Simulation summary

According to LAK ΔSCF on r2SCAN geometries, a Ti atom (bonded to 5 N at 1.91 to 2.21 Å; 2.0 Å from the defect's centre; in the electrode's outer plane against the amorphous HfO2) at an O vacancy (2.1 Å into the amorphous HfO2 from the electrode's outer plane) in a stack of amorphous HfO2 and amorphous SiO2 between TiN(001) electrodes with 1.7 more O per nm² (remark: atoms' shifts narrowly missed their lab check; one small model of the interface; includes a wider rearrangement of the stack; atoms move off their sites) has a defect-induced shift in the Ti 2p binding energy of the same atom of -0.03 eV.
According to r2SCAN ΔSCF, a Ti atom (bonded to 5 O at 1.87 to 2.16 Å and 1 N at 2.04 Å; 3.2 Å from the defect's centre; 2.0 Å into the amorphous HfO2 from the electrode's outer plane) at Al on N's site (0.7 Å outside the electrode's outer plane) in a stack of sandwich of non-crystalline HfO₂ between TiN(001) slabs (oxygen content raised by 5.2 atoms per nm²) (remark: atoms' shifts narrowly missed their lab check; one small model of the interface; the stack has a lower, rebuilt form; includes a wider rearrangement of the stack; atoms move off their sites; a final state screened by an electron from the metal, up to 1 eV under the poorly screened one) has a defect-induced shift in the Ti 2p binding energy of the same atom of 0.14 eV.
At the LAK ΔSCF on r2SCAN geometries level, a Ti atom (bonded to 1 O at 1.85 Å and 5 N at 2.11 to 2.34 Å; 2.0 Å from the defect's centre; in the electrode's outer plane) at an O vacancy (2.0 Å into the monoclinic ZrO2(010) from the electrode's outer plane) in a stack of (010)-oriented monoclinic ZrO₂ between two (001)-oriented TiN electrodes with O added at an areal density of 5.5 nm⁻² (remark: atoms' shifts narrowly missed their lab check; one small model of the interface; includes a wider rearrangement of the stack; atoms move off their sites; the defect has rebonded away from its first site) shows a defect-induced shift in the Ti 2p binding energy of the same atom of -0.02 eV.
At the PBEsol ΔSCF on r2SCAN geometries level, the Ti_Si–Hᵢ center in β-Si₃N₄ (charge -1, atom: Ti with 1 H at 1.73 Å and 4 N at 1.91 to 1.99 Å, part of the defect) (remark: such values missed their lab check, which had only other elements) shows a Ti 2p core-level shift with respect to Ti_Si in the 0 charge state of -1.03 eV.
At the r2SCAN ΔSCF level, the point defect W_Ti in rutile (TiO₂) (charge +2, atom: Ti with 6 O at 1.87 to 2.06 Å, 3.0 Å from the defect) (remark: such values missed their lab check, which had only other elements) shows a Ti 2p core-level shift relative to the perfect crystal of 0.08 eV, an initial-state component of the titanium 2p XPS chemical shift, referenced to the defect-free host of 0.06 eV and a core-hole screening component of the titanium 2p XPS chemical shift vs. the defect-free crystal of 0.02 eV.
At the r2SCAN ΔSCF level, the Ti_Hf–Hᵢ center in m-HfO₂ (charge +1, atom: Ti with 7 O at 1.86 to 2.33 Å and 1 H at 2.30 Å, part of the defect) (remark: such values missed their lab check, which had only other elements) shows a Ti 2p core-level shift with respect to Ti_Hf in the 0 charge state of 0.24 eV, an initial-state contribution to the Ti 2p core-level shift relative to substitutional Ti on the Hf site in charge state 0 of 0.22 eV and a final-state contribution to the Ti 2p core-level shift relative to Ti on the Hf site in charge state 0 of 0.02 eV.
At the PBEsol ΔSCF on r2SCAN geometries level, a vacancy of O next to a vacancy of Ti in tetragonal SrTiO3 [I4/mcm] (charge -2, on the O site with 2 Ti at 1.96 Å and 4 Sr at 2.67 to 2.85 Å, atom: Ti with 5 O at 1.78 to 1.95 Å, 2.1 Å from the defect) (remark: such values missed their lab check, which had only other elements) shows a Ti 2p core-level shift relative to the perfect crystal of -0.27 eV.
According to LAK ΔSCF on r2SCAN geometries, a Ti atom (bonded to 4 N at 2.02 to 2.15 Å and 2 O at 2.03 to 2.22 Å; 2.2 Å from the defect's centre; in the electrode's outer plane) at an N vacancy (in the electrode's outer plane) in a stack of amorphous Al2O3 between TiN(001) electrodes with 5.2 more O per nm² (remark: atoms' shifts narrowly missed their lab check; one small model of the interface; the stack has a lower, rebuilt form; includes a wider rearrangement of the stack; atoms move off their sites) has a defect-induced shift in the Ti 2p binding energy of the same atom of -0.06 eV.
According to PBEsol ΔSCF on r2SCAN geometries, a Ti atom (bonded to 3 N at 2.06 to 2.13 Å, 1 C at 2.08 Å and 2 O at 2.14 to 2.23 Å; bonded to the added C; in the electrode's outer plane that the polarization points towards) at C on O's site (1.4 Å outside the electrode's outer plane that the polarization points towards) in a stack of orthorhombic Hf₀.₅Zr₀.₅O₂ sandwiched between two TiN(111) electrodes with 5.6 extra O/nm² (remark: atoms' shifts narrowly missed their lab check; one small model of the interface; the oxide has a head-to-head domain wall) has a defect-induced shift in the Ti 2p binding energy of the same atom of -0.12 eV, a ΔEB^initial(Ti 2p) vs. the same atom without the defect of -0.28 eV and a Ti 2p ΔBE, final-state part (with defect minus without, same atom) of 0.16 eV.